Simulation summary

| Crystal | Space group | Method | Polycrystalline longitudinal sound velocity [km/s] | Polycrystalline transverse sound velocity [km/s] | Θ$_D$ (elastic) [K] |
|---|---|---|---|---|---|
| ZrBa$_2$Li$_2$Se$_4$S | Cm, No. 8 | DFT-PBEsol | 3.774 | 2.126 | 241.1 |
| ordered CaHf$_{0.5}$Zr$_{0.5}$Sb$_{0.5}$P$_{1.5}$ | Pm, No. 6 | DFT-PBEsol | 5.127 | 2.951 | 348.7 |